Computed values

| crystal | space group | case | functional | remark | result |
|---|---|---|---|---|---|
| rutile TiO2 supercell (8 formula units) with 2 Sc and 2 Sb substituting for Ti atoms | - | lowest arrangement found, stress-free, space group C2/m, the ideal rutile cell's axes a ≤ b | r2SCAN+rVV10 | this method missed its lab check; undoped rutile TiO2 comes out much too soft | soft-mode frequency along a 117 cm-1; soft-mode frequency along b 117 cm-1; soft-mode frequency along c 270 cm-1; soft-mode share of the ionic permittivity along a 0.11; soft-mode share of the ionic permittivity along b 0.11; soft-mode share of the ionic permittivity along c 0.11 |
| glassy InGaZnO4 | - | O atom (of a hydroxyl; neighbours Zn at 1.99 Å (which has 4 O), Zn at 2.00 Å (4 O), In at 2.32 Å (4 O); H at 0.972 Å; 0.97 Å from the defect) at interstitial H (charge -1; as a hydroxyl; nearest metals Zn at 2.3 Å, Zn at 2.5 Å, Zn at 2.6 Å, In at 2.7 Å and Ga at 3.3 Å) | r²SCAN | such values missed their lab check; a learned potential made the glass; it may ionize in a larger cell; metals trap two of the electrons, and in HSE06 such forms are almost never as stable as charge +1 | quadrupole coupling C_Q of ¹⁷O -6.28 MHz; field-gradient asymmetry η 0.54 |
| Nb on W's site in free-standing monolayer WSe2 (2H) under 2% biaxial compression | - | - | r2SCAN+rVV10 | - | most stable charge with Fermi level in mid gap -1 e |
| w-aluminum nitride | - | point defect Fe_i, neutral, 2 unpaired electrons | HSE | - | on-site force constant of Fe (softest direction) 10.5 eV/Å²; on-site force constant of Fe (intermediate direction) 22.5 eV/Å²; on-site force constant of Fe (stiffest direction) 22.5 eV/Å² |
| a-InZnO (In:Zn = 1:3) | - | Zn atom (with a share of the trapped electrons; neighbours O at 2.00, 2.01 and 2.28 Å; nearest metal Zn at 2.59 Å; 1.69 Å from the defect) at an O vacancy (charge 0; the missing O was bonded to 1 In and 3 Zn; nearest metals Zn at 1.7 Å, Zn at 1.9 Å, In at 2.2 Å, Zn at 2.4 Å and Zn at 3.1 Å) | HSE06 on r2SCAN geometries | such values missed their lab check; a learned potential made the glass; it may ionize in a larger cell | quadrupole coupling C_Q of ⁶⁷Zn 20.9 MHz; field-gradient asymmetry η 0.49 |
| one Sn atom on a free-standing graphene membrane with a H-terminated nanopore made by removing one six-membered ring, with 6 rim atoms bearing one H each | - | where it lands | r2SCAN+rVV10 | - | Bader charge of Sn 0.69 e; Hirshfeld moment of Sn 0.00 μB; net spin moment 0 μB; shortest Sn-C distance 2.41 Å |
| bare Co(0001) | - | reaction [C6H17N2Si]* + HfCl4 → Cl* + [C6H17N2Si]HfCl3* at a full inhibitor layer of bis(dimethylamino)dimethylsilane (bound by SiMe2(NMe2)2 → SiC6H17N2* + ½ H2; 0.7 per nm²), 1.47 nm² cell | optB88-vdW//r2SCAN+rVV10 | not checked against measurements; other bonds change too | reaction energy (from the separated reactants to the adsorbed products) -1.43 eV |
| gas-phase ion-pair formation e⁻ + InH2(SiMe3) → InH2⁻ + SiMe3⁺ + e⁻ | - | - | ωB97M-V//ωB97X-D3(BJ) | not checked against measurements | thermochemical threshold energy at 0 K 7.42 eV |
| HfCp2Me2 adsorbed on Ru(0001), with a quarter layer of O in hcp hollows (2×2) | - | coverage 0.99 per nm², intact | r2SCAN+rVV10 | at best metastable, as a reacted form is lower in r2SCAN+rVV10 | shortest bond from adsorbate C to surface Ru 2.15 Å; largest change in Hf-C bond length on adsorption 0.107 Å; largest change in C-H bond length on adsorption 0.017 Å |
| amorphous SiO2 with 4.1 OH per nm² | - | bis(ethylcyclopentadienyl)ruthenium adsorbed on a full inhibitor layer of hexamethyldisilazane (bound by SiMe3(NHSiMe3) + H* → SiC3H9* + SiC3H11N; 2.8 per nm²), less one molecule per cell,, 1.45 nm² cell | r2SCAN+rVV10 | one patch of a glass that a learned potential made; the slab has a lower form | shortest distance from the molecule's H to the surface's O 2.32 Å; height of the precursor's Ru above the undisturbed layer's top heavy atom 1.0 Å; net Bader charge of the adsorbed molecule 0.01 e |
| amorphous Al2O3 capacitor with Mo(110) electrodes and 6.2 excess O atoms per nm² | - | added O atom (bonded to 3 Al at 1.75 to 1.91 Å; 3.5 Å into the amorphous Al2O3 from the electrode's outer plane) at interstitial O (3.5 Å into the amorphous Al2O3 from the electrode's outer plane) in a stack | r2SCAN ΔSCF | atoms' shifts narrowly missed their lab check; one small model of the interface; the stack has a lower, rebuilt form; includes a wider rearrangement of the stack; the oxide's binding energies are probably too high | core-level O 1s binding energy (from the Fermi level, calibrated to one measured line) 531.69 eV |
| monoclinic HfO2 | P21/c | interstitial N, net spin 0 μB at charge -1 and 1 μB at charge -2 | DD-r2SCAN | a lower electronic state was found; one charge is never the lowest (negative U); one vibration describes it poorly; from an extrapolated curve; such barriers missed their lab check, and real ones can be far lower | classical capture barrier from the configuration-coordinate curves (electron capture at charge -1) 0.29 eV; Marcus capture barrier (electron capture at charge -1) 0.17 eV |
| SiH3⁻ + Br dissociation channel of electron attachment to an isolated SiH3Br molecule | - | - | B2GP-PLYP-D3(BJ)//ωB97X-D3(BJ) | not checked against measurements | thermochemical threshold energy at 0 K 2.62 eV |
| SiMe3(NMe2) adsorbed on bare bixbyite In2O3(111) | - | coverage 0.56 per nm², intact | RPBE-D3//r2SCAN+rVV10 | not checked against measurements | adsorption energy (negative if bound) -1.06 eV |
| Si2ON2 | Cmc21 | interstitial Ni | DD-RSH-CAM | a lower state may be missing; a charge may not be stable; the carriers may be the host's own; this method missed its lab check | lowest stable charge -3 e |
| clean Cu(111) | - | inhibitor layer of HCOOH (bound by HCOOH → CHO2* + ½ H2), 1.48 nm² cell, 0.7 molecules per nm² | r2SCAN+rVV10 | - | work function 4.82 eV |
| pristine Si(001)(2×1) | - | band of the Si-H stretch of SiH bonded to three Si (one mode per cell) at the reacting site after the step PH3(g) → PH2* + H* (at the two atoms of one dimer (bare Si and bare Si)), 2.4 nm² cell | rev-vdW-DF2 | not checked against measurements; the product may have lower forms | infrared intensity (per cell, field normal to the surface) 12 km/mol |
| sphalerite-type Al0.67Sc0.33N with 8.33% Be occupancy of the cation sites and 8.33% O occupancy of the anion sites | - | stress-free, one quasi-random Al28Sc16Be4N44O4 cell | r2SCAN+rVV10 | - | mean Bader charge of Al 2.49 e; mean Bader charge of Sc 1.87 e; mean Bader charge of Be 1.73 e; mean Bader charge of N -2.27 e; mean Bader charge of O -1.62 e |
| reaction of adsorbed MoNI3 with adsorbed H to produce adsorbed MoNI2 and HI on the Mo/N-terminated (001) surface of β-Mo2N | - | - | harmonic transition-state theory on optB88-vdW//rev-vdW-DF2 | the same calculation in rev-vdW-DF2 missed its lab check on barriers; the program warned about an electronic state; the barrier may be far too high, as the path may not begin at the reactant's lowest pose; no saddle, and the path may rise further | log10 of the forward rate constant in s⁻¹ (200 °C, per site at unit coverages) -20.8; log10 of the forward rate constant in s⁻¹ (300 °C, per site at unit coverages) -15.2; log10 of the forward rate constant in s⁻¹ (400 °C, per site at unit coverages) -11.2; log10 of the backward rate constant in s⁻¹ (300 °C, per site at unit coverages) 0.9 |
| single gas-phase pair of neutral Sb and Cs atoms | - | lowest electronic state found, classical scattering by the repulsive part of the potential, by centre-of-mass energy | scalar-relativistic ωB97M-V | not checked against measurements | momentum-transfer cross section (at 100 eV) 6.29 Å²; momentum-transfer cross section (at 300 eV) 3.90 Å²; momentum-transfer cross section (at 1000 eV) 2.16 Å²; momentum-transfer cross section (at 3000 eV) 1.14 Å² |
| bare β-Si3N4(0001) | - | reaction ZnEt2 → ZnEt* + Et* (dissociative adsorption), 1.50 nm² cell | r2SCAN+rVV10 | not checked against measurements | reaction energy (from the separated reactants to the product) -4.12 eV; reaction energy (from the separated reactants to the product, at the best site found) -4.24 eV |
| reaction Co(tmeda)(C2H4)Cl* → Co(tmeda)Cl* + C2H4* on Al/Co-terminated CoAl(110) | - | tmeda: tetramethylethylenediamine | harmonic transition-state theory on r2SCAN+rVV10//rev-vdW-DF2 | the same calculation in rev-vdW-DF2 missed its lab check on barriers; the energy of spin polarization is rev-vdW-DF2's; a pose with a barely broken bond is lower; may be too high, as its change with spin is borrowed; the slab's lower magnetic state isn't used | log10 of the forward rate constant in s⁻¹ (200 °C) 8.1; log10 of the forward rate constant in s⁻¹ (300 °C) 9.2; log10 of the forward rate constant in s⁻¹ (400 °C) 9.9 |
| the aqueous cleavage of the Si-N bond of Si(NH2)2F-NHSiH3 (a cluster model of silicon nitride) by HF | - | 6 further explicit waters, etchant at 1 mol/L, associative path | ωB97M-V/SMD//B3LYP-D4 | this method missed its lab check | Gibbs energy of the fourth intermediate relative to the separated reactants (adduct, 25 °C) -80.3 kJ/mol; Gibbs energy of the fifth transition state relative to the separated reactants (H transfer, 25 °C) -46.7 kJ/mol; Gibbs energy of the fifth intermediate relative to the separated reactants (adduct, 25 °C) -47.0 kJ/mol; Gibbs energy of the sixth transition state relative to the separated reactants (H transfer, 25 °C) -39.5 kJ/mol; Gibbs energy of the sixth intermediate relative to the separated reactants (adduct, 25 °C) -40.6 kJ/mol; Gibbs energy of the seventh transition state relative to the separated reactants (Si-N breaks, 25 °C) -27.3 kJ/mol |
| the gas-phase dissociative electron attachment e⁻ + TaO → Ta⁻ + O | - | - | r2SCAN-D4//ωB97X-D3(BJ) | not checked against measurements; includes a large, rough spin-orbit shift; an atom's spin-orbit lowering may be too small | thermochemical threshold energy at 0 K 7.93 eV |
| gas-phase dissociative ionization e⁻ + Sn(OtBu)4 → Sn(OtBu)3 + OtBu⁺ (rearranged) + 2 e⁻ | - | - | PBE0-D3(BJ)//ωB97X-D3(BJ) | not checked against measurements | thermochemical threshold energy at 0 K 9.06 eV |
| the reaction CH2CHCO* → CH2CCO* + H* on Rh(111) | - | - | optB88-vdW//rev-vdW-DF2 | the same calculation in rev-vdW-DF2 missed its lab check | activation barrier from the adsorbed reactant 0.89 eV |
| hydroxyl-covered hexagonal La2O3(0001) (OH coverage 10.0 nm⁻²) | - | reaction OH* + BuSH → SBu* + H2O (BuSH = butanethiol), 1.20 nm² cell, gas at 10 Pa | transition-state theory on r2SCAN+rVV10 | this method missed its lab check on sticking probabilities; an upper limit; no saddle was found; the slab has a lower form; the surface has many forms, and lower ones may exist | log10 of the reaction probability per collision (250 °C) -0.1 |
| system of two uncharged Bi atoms in free space | - | lowest electronic state found, relative to the separate atoms | scalar-relativistic ωB97M-V | not checked against measurements | interaction energy (1 Å apart) 468.4 eV; interaction energy (1.1 Å apart) 299.9 eV |
| gas-phase reaction SbCl2(NMe2) → SbCl2 + NMe2 | - | - | ωB97M(2)//PBE0-D3(BJ) | not checked against measurements | bond dissociation enthalpy at 298 K 245.1 kJ/mol |
| interstitial O in amorphous In-Ga-Zn-O with an In:Ga:Zn atomic ratio of 10:1:1 | - | at a site where it rests at charge 0 as a peroxide ion, with O bonded to In at 2.29 Å, In at 2.37 Å, and O bonded to Zn at 2.07 Å, In at 2.18 Å, In at 2.30 Å | HSE | a learned potential made the glass; not checked against measurements, and a related check on crystals missed; a single hole may be bound too weakly; one site in one model | effective correlation energy U -0.01 eV |
| Fe_2 on single-layer MoS2 | - | unreacted with the surface | r2SCAN+rVV10 | this method missed its lab check; rests on an intact structure that is metastable against reacting with the surface | energy of the heaped or upright form less the flat-lying form 0.52 eV |
| HF on the bare ZrN(100) surface | - | coverage 0.73 per nm², reacted: split into F (on Zr) and H (on Zr), 1 F-H bond opened | rev-vdW-DF2 | the same calculation in r2SCAN+rVV10 missed its lab check | reactive adsorption energy from the gas (negative if exothermic) -2.30 eV |